First-principles data

NaBiO2 [P2/c, No. 13] by r2SCAN → nearest neighbours (Bi–O) 2.10 Å, nearest neighbours (Na–O) 2.38 Å
C7H14CdN2O11P2 [P-1, No. 2] by r2SCAN+rVV10 → nearest neighbours (H–O) 0.97 Å, nearest neighbours (N–H) 1.03 Å, nearest neighbours (H–C) 1.08 Å, nearest neighbours (C–O) 1.26 Å, nearest neighbours (N–C) 1.33 Å, nearest neighbours (C–C) 1.37 Å
Bi2ScGaO6 [P2_1/c, No. 14] by r2SCAN → nearest neighbours (Ga–O) 2.00 Å, nearest neighbours (Sc–O) 2.11 Å, nearest neighbours (Bi–O) 2.27 Å
Hf3PN6 [Cmc2_1, No. 36] by r2SCAN → nearest neighbours (P–N) 1.62 Å, nearest neighbours (Hf–N) 2.11 Å
VMoCrMn [F-43m] by r2SCAN → nearest neighbours (Mo–Cr) 2.57 Å, nearest neighbours (V–Cr) 2.57 Å, nearest neighbours (V–Mn) 2.57 Å
Na4PbSi2S6 [C2, No. 5] by r2SCAN → nearest neighbours (Si–S) 2.13 Å, nearest neighbours (Na–S) 2.82 Å, nearest neighbours (Pb–S) 2.98 Å
NpSb3S6 [P2_1/m, No. 11] by r2SCAN+rVV10 → nearest neighbours (Sb–S) 2.46 Å, nearest neighbours (Np–S) 2.84 Å
Na2CoSi4O10 [P-1, No. 2] by r2SCAN+U → nearest neighbours (Si–O) 1.57 Å, nearest neighbours (Co–O) 2.01 Å, nearest neighbours (Na–O) 2.31 Å
Ag2TaF8 [C2/m, No. 12] by r2SCAN+rVV10 → nearest neighbours (Ta–F) 1.90 Å, nearest neighbours (Ag–F) 2.22 Å
VMn2Zn [P4/mmm, No. 123] by r2SCAN → nearest neighbours (Mn–Zn) 2.61 Å, nearest neighbours (V–Mn) 2.61 Å
Ba14Au6N3 [P3m1, No. 156] by r2SCAN → nearest neighbours (Ba–N) 2.49 Å, nearest neighbours (Ba–Au) 3.27 Å
NaCO2Br [C2/m, No. 12] by r2SCAN → nearest neighbours (C–O) 1.16 Å, nearest neighbours (Na–O) 2.51 Å, nearest neighbours (Na–Br) 2.89 Å